Computed values

Sr2Zn2Sb2O (space group P6_3/mmc) / AM05+U / electron effective mass: 0.25 electron masses